First-principles data

At the r2SCAN+rVV10 level, I4/mmm In(101) on Fm-3m Cu(111), fit 2 shows a work of separation W_sep of 2.03 J m-2, a minimum interfacial distance of 2.54 Å and a work function difference (In minus Cu) of -0.938 eV.

According to r2SCAN+rVV10, Fm-3m KF(100) on Pca21 ZrO2(100) has a work of separation W_sep of 0.792 J m-2, a minimum interfacial distance of 2.22 Å and an interface dipole barrier of -2.91 eV.

According to r2SCAN+rVV10, Ru(0001) on Al2O3(0001) (corundum structure) (remark: this method failed a lab check: a work of adhesion's change between two substrates) has a work of separation W_sep of 1.29 J m-2, a min(W_sep, 2γ_metal) of 1.29 J m-2 and a contact angle (CA) of 127 °.

At the r2SCAN+rVV10 level, copper gallium sulfide (110) (I-42d)/Y3TaO7(100) (C222_1) shows a work of separation W_sep of 0.885 J m-2, a minimum interfacial distance of 1.85 Å and an interface dipole barrier of 1.85 eV.

According to r2SCAN+rVV10, cobalt aluminide (110) (Pm-3m)/magnesium orthogermanate (110) (Fd-3m) (remark: this method failed a lab check: work of separation) has a work of separation W_sep of 1.99 J m-2.

At the r2SCAN+rVV10 level, silicon nitride (11-20) (P6_3/m)/AgScO2(0001) (R-3m) shows a work of separation W_sep of 1.60 J m-2, a minimum interfacial distance of 2.06 Å and an interface dipole barrier of 3.56 eV.

According to r2SCAN+rVV10, magnesium orthogermanate (110) (Fd-3m)/strontium pyrotantalate (010) (Cmcm) has a work of separation W_sep of 1.39 J m-2, a minimum interfacial distance of 2.15 Å and an interface dipole barrier of 0.0858 eV.

At the r2SCAN+rVV10 level, niobium nitride (100) (Fm-3m)/KLaO2(0001) (R-3m) (remark: this method failed a lab check: work of separation) shows a work of separation W_sep of 0.294 J m-2.